Calculations on In3GaAs2SbP (C2) with r2SCAN yield an energy of mixing from In3GaAs2Sb2 and In3GaAs2P2 in the Pmm2 structure of 7.718 meV/atom.